{"formula": "La8Si5Bi", "sg": "I-4", "xc": "DFT (r2SCAN)", "nearest neighbours (La–Si) [Å]": 3.05, "nearest neighbours (La–Bi) [Å]": 3.25}
{"formula": "Ba2AmB6O12", "sg": "R-3, rhombohedral", "xc": "DFT (r2SCAN)", "nearest neighbours (B–O) [Å]": 1.32, "nearest neighbours (Am–O) [Å]": 2.53, "nearest neighbours (Ba–O) [Å]": 2.78}